Crystal	Symmetry	Method	Result
TaNbV₂Ni₂	No. 38	DFT-r2SCAN	unscreened Drude plasma frequency ħω_p 2.09 eV; smallest principal Drude plasma energy ħω_p 1.84 eV; lowest plasmon excitation energy 9.79 eV; LSPR quality factor −ε′/ε″ (λ = 633 nm) 0.09; solar absorptance of an opaque sample 36 %; fraction of daylight transmitted by a 10-nm-thick film 15 %
Mg₅Ni₆Sn	No. 65	DFT-r2SCAN	N(E_F) including spin-orbit coupling 0.55 per eV per atom
Ag5Br4F2	C2/m	r2SCAN+rVV10	Ag 4d partial density of states at the Fermi level per eV per Ag atom 0.42; Br 4p partial density of states at the Fermi level per eV per Br atom 0.60; F 2p partial density of states at the Fermi level per eV per F atom 0.23
C₁₂H₈ClFN₄O₇	No. 2	r2SCAN+rVV10	energy separation ΔE to the next valence band 0.01 eV
Bi₆PuO₁₂	No. 148	r2SCAN shifted to the HSE06 gap	long-wavelength index of refraction 2.24; electronic contribution to the dielectric constant 5.02; index of refraction at 589 nm 2.31; optical anisotropy Δn in the long-wavelength limit 0.049; Δn at 589 nm 0.056; Abbe value 26
Tl2In2TeSe3	Fmm2	DFT-HSE06	computed smallest direct band-gap energy E_g,dir 1.01 eV; computed fundamental gap including spin–orbit effects 0.80 eV; computed spin-orbit-corrected direct band-gap energy 0.80 eV
Ti₆Ru₅Ga	No. 71	DFT-r2SCAN	average Bader volume per Ti atom 9.4 Å^3; average Bader volume per Ru atom 20.3 Å^3; average Bader volume per Ga atom 17.0 Å^3
SrPtZn₆	No. 123	DFT-r2SCAN	N(E_F) including spin-orbit coupling 0.46 per eV per atom
Rb4AuH3	Pmmm	r2SCAN+rVV10 shifted to the HSE06 gap	refractive index n_a at 589 nm 1.93; RI at 589 nm (along b) 1.90; refractive index for 589 nm light polarised parallel to the c-axis 1.88
La₆Ge₃S₁₄	No. 143	DFT-r2SCAN	average Bader volume per La atom 20.9 Å^3; average Bader volume per Ge atom 13.5 Å^3; average Bader volume per S atom 27.6 Å^3
LiSbS₂	No. 148	DFT-r2SCAN	average Bader volume per Li atom 4.0 Å^3; average Bader volume per Sb atom 23.0 Å^3; average Bader volume per S atom 30.9 Å^3
AcRhRuO₆	No. 149	DFT-r2SCAN	shortest Ru–O distance 1.94 Å; shortest Rh–O distance 1.99 Å; shortest Ac–O distance 2.52 Å